Simulation summary

At the DFT-HSE06 level, fluorine incorporated in place of oxygen in an amorphous In-Ga-O network (In-to-Ga ratio of 3 to 1) (O site with d(O–Ga) = 1.82 Å and d(O–In) = 2.23, 2.24 Å in the defect-free cell) (remark: a learned potential made the glass; not checked against measurements; one site in one model) shows an energy of the oxygen vacancy filling reaction with half a molecule of F2 (defect charge 0 unfilled and +1 filled, Fermi level at the conduction band minimum, negative if favoured) of -4.50 eV and an energy of the oxygen vacancy filling reaction with half a molecule of F2 (defect charge +2 unfilled and +1 filled, Fermi level at the conduction band minimum, negative if favoured) of -4.62 eV. According to DFT-r2SCAN, O vacancy with 2 added H atoms near the amorphous Al2O3/amorphous InGaZnO4 interface (0.2 Å from interface 1 on the amorphous InGaZnO4 side) (remark: one site in one model; a lower structure may be missing; not checked against measurements) has a binding energy of 2 H relative to free atoms (positive = bound), in charge state +2 before and after of 5.52 eV and a −ΔE for the capture of 2 free H atoms, E_F at the CBM of a-InGaZnO4 of 5.52 eV. According to LC-ωPBE-D3(BJ)/SMD//B3LYP-D4, the cleavage of the Si–N bond of the silicon nitride cluster model Si(NHSiH3)3-NH2 by H2SO4 in aqueous solution (associative route in 1 M pre-associated etchant with 3 extra explicit solvent waters) (remark: this method missed its lab check; the change with temperature is unreliable; ωB97M-V's Si-N barriers are far below those from measured etch rates) has a decadic logarithm of the Eyring–Polanyi rate per bond in s⁻¹ at 80 °C with the pre-formed etchant complex at 1 mol dm⁻³ of 8.6 and a decadic logarithm of the Eyring–Polanyi rate per bond in s⁻¹ at 160 °C with the pre-formed etchant complex at 1 mol dm⁻³ of 9.2. At the transition-state theory on r2SCAN+rVV10 level, Hf(NO3)4 adsorbed on a full inhibitor layer of acetic acid (bound by AcOH → C2H3O2* + ½ H2; 7.4 per nm²), less one molecule per cell, on clean (110) surface of tungsten (surface cell area 1.48 nm²) (remark: not checked against measurements; the adsorbed precursor is ionized, so this holds only at about one per cell; with estimated vibrations) shows an Arrhenius activation energy E_a,des for desorption of the intact molecule, T = 250 °C of 0.96 eV, a log10 A (s⁻¹), molecular desorption, 250 °C of 17.7, a lg(k_des/s⁻¹), molecular desorption, T = 150 °C of 6.2, a lg(k_des/s⁻¹), molecular desorption, T = 250 °C of 8.4 and a lg(k_des/s⁻¹), molecular desorption, T = 350 °C of 9.9. At the r2SCAN-D4//ωB97X-D3(BJ) level, the gas-phase dissociative electron attachment e⁻ + InH2(OiPr) → InH2 + OiPr⁻ (remark: not checked against measurements) shows a thermochemical reaction threshold ΔE(0 K) of 1.53 eV. According to DFT-HSE06, Cu on Ga's site in wurtzite GaN in P63mc (net spin 2 μB at charge 0 and 1 μB at charge -1) (remark: such energies were too low in their lab check) has a classical (Franck-Condon) emission energy for radiative electron capture at charge 0 of 1.77 eV, a vertical photoionization energy for electron emission from charge state -1 of 2.63 eV, an E_em for hole capture at q = -1 (vertical, if radiative) of 0.59 eV and a Franck-Condon photoionization energy for hole release from charge 0 of 1.45 eV. At the DFT-r2SCAN level, Pb on Al's site in wurtzite AlN in P63mc (charge +1) shows a d_Pb–N (3 nearest N) of 2.11 angstrom, a spring constant along the Pb–N axis for each of the 3 nearest N atoms of 12.3 eV/Å², a separation between lead and its 4th closest neighboring nitrogen atom of 2.14 angstrom and a spring constant along the line from lead to the 4th closest nitrogen atom of 10.7 eV/Å². According to rev-vdW-DF2, Al(CH3CH(CH2)CH3)2Cp adsorbed on Al/Sc-terminated Al3Sc(111) has a ΔE_ZPE,ads of -0.04 eV, a net Bader charge of the adsorbate of -0.61 e, a ΔWF on adsorption, 2.03 nm² per adsorbate of -0.31 eV and a harmonic ν_max of the adsorbate of 3125 1/cm. According to r2SCAN+rVV10, NH3 on bare θ-TaN(0001) with an Ta outermost layer (molecular adsorbate, areal density 1.12 nm⁻²) (remark: this method missed its lab check; the surface is metastable, as it has a lower form) has an adsorption energy E_ads (negative = exothermic) of -1.35 eV. According to B3LYP-D4/C-PCM, the third intermediate in the aqueous cleavage of the Si-N bond of Si(OH)3-NH2 (a cluster model of silicon nitride) by water (6 further explicit waters, in pure water, associative path; at this point: adduct) has a Si–N distance to the leaving group of 1.985 angstrom. At the DFT-r2SCAN level, LaAuIn in P-62m (r2SCAN structure) shows a (ρ₀λ)_a, constant mean free path of 43.1 ×10⁻¹⁶ Ω m², a product of bulk resistivity and electron mean free path for current along c, with constant mean free path of 16.1 ×10⁻¹⁶ Ω m² and a constant-mean-free-path ρλ (harmonic mean over the three principal axes) of 27.6 ×10⁻¹⁶ Ω m². At the rev-vdW-DF2 level, C2H4/Mo(111) shows a ΔE_ZPE,ads of -0.01 eV, a net Bader charge of the adsorbate of -0.73 e, a ΔWF on adsorption, 1.2 nm² per adsorbate of -0.22 eV and a harmonic ν_max of the adsorbate of 2998 1/cm. At the DFT-HSE06 level, the H_{Si} defect in Si (remark: this method missed its lab check) shows a (0/−) thermodynamic transition level above the valence band edge of 0.81 eV and a (0/−) thermodynamic transition level below the conduction band edge of 0.33 eV. Experiment gives Si (Fd-3m) a defect level below the conduction band of 0.6 eV (for H, acceptor (0/-), isolated atomic hydrogen) and a defect level below the conduction band of 0.6 eV (for H, acceptor, H0/H- transition, isolated monatomic hydrogen, approximate, capacitance transient). At the r2SCAN + T-matrix and Boltzmann transport level, the Fe_{Al} defect in α-Al2O3 (1 × 10^20 defects per cm^3, each with charge +2 and 3 unpaired electrons, no scattering by free carriers, mean over crystal directions) (remark: this method missed its lab check on dopants that give free carriers; the defect's scattering is probably a little low; leaves out scattering by the defect's spin or reorientation) shows a lattice thermal conductivity κ_L at 300 K for a boundary mean free path of 20 nm of 11.5 W m-1 K-1, a lattice thermal conductivity κ_L at 300 K for a boundary mean free path of 100 nm of 18.8 W m-1 K-1 and a lattice thermal conductivity κ_L at 300 K for a boundary mean free path of 1000 nm of 28.0 W m-1 K-1. According to HSE06 on r2SCAN geometries, an O atom (bonded to 1 In and 2 Ga at 1.93 to 2.18 Å) in In-Ga-O in the amorphous phase (In:Ga at. ratio 1:1) (pristine structure from quench run 1) (remark: such values missed their lab check; a learned potential made the glass) has a ¹⁷O C_Q of 5.05 MHz. At the ωB97X-D3(BJ) level, the gas-phase reaction CH3CH2OH + cyclo[NHSiH2NHSiH2] → CH3CH2OSiH2NHSiH2NH2 (second reactant: a molecular model of a silazane ring of two Si; surface modeled: silicon nitride) shows a distance between the H and O atoms of the reacting bond in the first reactant of 0.96 angstrom and a Mayer bond index for the H-O bond that reacts in the first reactant of 0.98. According to rev-vdW-DF2, an atomic Cl adlayer on Si-terminated hexagonal MoSi2(10-11) (supercell area of 1.07 nm²) (remark: not checked against measurements; the surface itself rearranges) has an average formation energy per adsorbed species at 5.6 per square nanometre, relative to Cl2 in the gas phase of -1.97 eV, an average formation energy per adsorbed species at 7.5 per square nanometre, relative to Cl2 in the gas phase of -1.91 eV and an average formation energy per adsorbed species at 9.4 per square nanometre, relative to Cl2 in the gas phase of -1.77 eV. According to DFT-r2SCAN, an In atom (bonded to 6 O; 3.22 Å from the defect) at interstitial H (charge -1; as H on metal; nearest metals Zn at 1.6 Å, In at 2.3 Å, In at 2.5 Å, Zn at 2.8 Å and In at 3.1 Å) in amorphous In-Zn oxide (In:Zn = 1:2) (remark: such values missed their lab check, which had only other elements; a learned potential made the glass; the structure isn't a minimum in HSE06; usually not the lowest form at this charge; includes a lasting rearrangement of the glass) has a C_Q(¹¹⁵In) of 213 MHz and an asymmetry parameter η of the electric field gradient tensor of 0.55. At the r2SCAN+rVV10 level, CO on clean Ru(0001) (molecular adsorbate, areal density 0.99 nm⁻²) shows a deformation energy of the substrate of 0.15 eV, an E_def(adsorbate) of 0.04 eV, an adsorbate-surface interaction energy E_int at the adsorbed geometry of -2.40 eV, a nonlocal vdW term of the adsorption energy of -0.15 eV, a zero-point vibrational energy difference upon adsorption of 0.07 eV and a highest-frequency harmonic mode of the adsorbate of 2007 1/cm. At the ωB97M-V//ωB97X-D3(BJ) level, the gas-phase ion-pair process e⁻ + AlCl2(OCH2CF3) → AlCl2⁺ + OCH2CF3⁻ + e⁻ (remark: not checked against measurements) shows a thermochemical reaction threshold ΔE(0 K) of 10.37 eV. At the LAK on r2SCAN geometries level, an In atom (neighbours O at 2.12, 2.15, 2.17, 2.20 and 2.23 Å; nearest metal Zn at 3.17 Å; 4.34 Å from the defect) at interstitial H (charge 0; as H on metal; nearest metals Zn at 1.7 Å, Ga at 2.0 Å, Zn at 3.3 Å, Zn at 3.7 Å and In at 3.7 Å) in InGaZnO4 in a low-density amorphous state at 4.75 g/cm³ (remark: a learned potential made the glass; the structure isn't a minimum in HSE06; the isotropic part lacks core polarization; this form is never the stable one in HSE06) shows an isotropic hyperfine constant A_iso of ¹¹⁵In of -52.1 MHz, a principal ¹¹⁵In hyperfine coupling constant of least magnitude of -51.3 MHz, a ¹¹⁵In A-tensor principal value (middle by absolute value) of -52.4 MHz and a largest-magnitude principal value of the ¹¹⁵In hyperfine tensor of -52.6 MHz. At the r2SCAN+rVV10 level, Hf0.5Zr0.5O2 in the monoclinic P21/c phase with cation-site fractions of 12.5% La and 6.25% Ce and a compensating O-site vacancy fraction of 3.12% (zero external stress, random alloy modelled by one Hf13Zr13La4Ce2O62 SQS) shows an average low-frequency dielectric constant at constant strain of 20.7, a lowest eigenvalue of the clamped static dielectric tensor of 18.0, an ε_2^S (static, ε_1^S ≤ ε_2^S ≤ ε_3^S, principal values) of 21.3 and a largest principal static relative permittivity ε^S of 23.0. At the RPBE on r2SCAN+rVV10 geometries level, Ag adatom on suspended single-layer 1H-MoS2 with a single Re_Mo substitution (remark: the same calculation in r2SCAN+rVV10 missed its lab check) shows a binding energy at the global-minimum site with respect to the free atom, positive if bound of 0.35 eV, an energy at the penetration transition state, referenced to the free atom of 5.66 eV, a lowest-energy-site energy with respect to an adatom on the pristine monolayer of -0.19 eV and an E_TS for penetration vs. adatom on the pristine sheet of 5.82 eV. According to collision theory for hard spheres 5 Å across, the gas-phase oxidative addition Rh(C2H4)Cp + SiH4 → RhH(C2H4)(SiH3)Cp (remark: not checked against measurements; no saddle was found, and the real rate may be far lower; may be far slower at low pressure) has a base-10 logarithm of an upper limit to the limiting high-pressure rate constant k_∞ in cm³ molecule⁻¹ s⁻¹ at 100 °C of -9.4, a base-10 logarithm of an upper limit to the limiting high-pressure rate constant k_∞ in cm³ molecule⁻¹ s⁻¹ at 200 °C of -9.3, a base-10 logarithm of an upper limit to the limiting high-pressure rate constant k_∞ in cm³ molecule⁻¹ s⁻¹ at 300 °C of -9.3 and a base-10 logarithm of an upper limit to the limiting high-pressure rate constant k_∞ in cm³ molecule⁻¹ s⁻¹ at 400 °C of -9.2. According to DFT-PBEsol, a random distribution of interstitial oxygen in TaSi2 in P6222 (3.2 for every 100 atomic sites of the perfect crystal) (remark: the interstitials may not be on their most stable site) has a typical O–O nearest-neighbor distance of 4.52 angstrom, a typical d_NN(O→Ta) of 2.24 angstrom, a typical d_NN(O→Si) of 1.69 angstrom, a typical Ta–Ta nearest-neighbor distance of 3.22 angstrom, a typical d_NN(Ta→Si) of 2.60 angstrom and a typical Si–Si nearest-neighbor distance of 2.55 angstrom. According to a mean-field microkinetic model on rev-vdW-DF2 (worse than guessing on published processes), NiCl2/SiHCl3/H2 thermal ALD of NiSi2 (dosed in that order) on Si-terminated NiSi2(111) (doses: 10 Pa for 2 s then 100 Pa for 10 s then 100 Pa for 10 s, with 5 s purges) (remark: this model missed its lab check; growth from the precursor alone may be false; some by-products' volatility is assumed; saturation is unsure, as dense layers rebuild the surface; self-limited growth, off the film's composition; growth may be false, as a reactant would probably just condense) has a net Ni loading per cycle at T = 100 °C of 0.92 atoms/nm², a net Si loading per cycle at T = 100 °C of 0.26 atoms/nm², a net Ni loading per cycle at T = 200 °C of 1.4 atoms/nm² and a net Si loading per cycle at T = 200 °C of 0.55 atoms/nm². According to r2SCAN+rVV10//rev-vdW-DF2, the surface reaction CH3N(C)CH3_ads → CH3N(C)CH2_ads + H_ads on single-crystal Co(0001) (remark: the same calculation in rev-vdW-DF2 missed its lab check) has an activation energy from the adsorbed reactant of 1.29 eV. At the B2GP-PLYP-D3(BJ)//ωB97X-D3(BJ) level, the gas-phase dissociative electron attachment e⁻ + MoO2(acac) → MoO2⁻ + acac (acac: acetylacetonato) (remark: not checked against measurements) shows a thermochemical reaction threshold ΔE(0 K) of 3.50 eV. According to PBE0-D3(BJ), gaseous AgCl has a permanent electric dipole moment of 5.67 D, an orbital energy of the HOMO of -7.58 eV, a computed HOMO–LUMO gap of 4.43 eV, an E_ZPVE of 2.0 kJ/mol, an absolute entropy at 298 K (standard state) of 246 J/(mol K) and an ω of the strongest IR band (harmonic) of 333 1/cm. At the r2SCAN+rVV10 level, the removal of one surface atom as SiF2(g) on Si0.5Ge0.5(100)-(2×1), with one H on each dimer atom, after adsorbing 1.6 HF per nm² (1.23 nm² supercell) (remark: not checked against measurements; a rebuilt layer, which a real surface needn't reach; an upper bound; one random arrangement of the alloy) shows a lowest removal energy found among the sites, with any ligands supplied by the surface of 3.34 eV. According to RPBE ΔSCF on r2SCAN+rVV10 geometries, an F atom (in C4F5; bonded to C; F-C 1.37 Å; one of 4 alike) of reacted hexafluorobutadiene (split into F (on Ir) and C4F5 (on Ir and O)) on Ir(111) with one fcc-bound O atom per four top-layer Ir atoms (2×2 periodicity) (surface coverage 0.98 nm⁻²) (remark: not checked against measurements; other products may be lower) has a F 1s XPS chemical shift from F in the 1.35 Å F–C bond of gas-phase C4F6 (work function of the adsorbate-free surface added) of -2.87 eV. At the r2SCAN+rVV10 level, EtSH adsorbed on bare α-MoO3(010) (molecular adsorbate, areal density 0.77 nm⁻²) (remark: the gap nearly closes, so it's sensitive to the cell and method) shows a deformation energy of the substrate of 0.01 eV, an E_def(adsorbate) of 0.00 eV, an adsorbate-surface interaction energy E_int at the adsorbed geometry of -0.28 eV and a nonlocal vdW term of the adsorption energy of -0.19 eV.